First-principles data

| formula | symmetry | case | functional | remark | result |
|---|---|---|---|---|---|
| amorphous SiO2 of low density | - | reaction Si-O + H2 → Si-H + H-O of one molecule with one Si-O bond, at one 1.61 Å bond picked as typical, with the attacked Si bonded to 4 O, and the leaving O to 2 Si at an angle of 125° to the bond, in the product | r2SCAN+rVV10 | the glass is a bond-switching model | net atomic charge on the attacked Si (Bader) 3.11 e; net Bader charge on the departing O -1.47 e; q_Bader(attacking H of the molecule) -0.65 e; net Bader charge on the transferring H 0.66 e |
| hafnia | Pca2_1, no. 29 | N(O)-Al(Hf) associate, charge +3, spin 1/2, on the O site with 3 Hf at a mean 2.10 Å, about C1 symmetry, nucleus: N with 2 O at 1.32 to 1.35 Å and 1 Al at 1.95 Å, part of the defect and with the most spin | HSE06 | the electron may be partly the host's own | l = 1 component of the spin population in the atom's PAW sphere 0.415 electrons |